DFT results

Within PET-OMat-S (machine-learned potential), rhombohedral Au₃In₃Sn (R3̄) is found to have a lowest optical phonon at the zone centre (negative if imaginary) of 25.77 cm⁻¹. Within GGA-PBEsol, orthorhombic Ge₆Nb₂Ta (C222) is found to have a lowest optical phonon at the zone centre (negative if imaginary) of 90.86 cm⁻¹. rhombohedral Pt₅W (R32) was studied in GGA-PBEsol, where its lowest optical phonon at the zone centre (negative if imaginary) equals 76.66 cm⁻¹. rhombohedral KScSeTe (R3m) was studied in PET-OMAD-S+D3(BJ) (machine-learned potential), where its lowest optical phonon at the zone centre (negative if imaginary) equals 108.7 cm⁻¹. tetragonal Ru₂Ta₃W (P4/mmm) was studied in PET-MAD-S 1.6 (machine-learned potential), where its lowest optical phonon at the zone centre (negative if imaginary) equals 75.01 cm⁻¹. monoclinic Pt₃S₄Te₂ (C2/m) was studied in GGA-PBEsol, where its lowest optical phonon at the zone centre (negative if imaginary) equals 85.47 cm⁻¹. Within GGA-PBEsol, rhombohedral GaO₂Pd (R3̄m) is found to have a lowest optical phonon at the zone centre (negative if imaginary) of 137.6 cm⁻¹. Within GGA-PBEsol, TiAg2Cu3Al4 (Cm) is found to have a lowest optical phonon at the zone centre (negative if imaginary) of 68.89 cm⁻¹.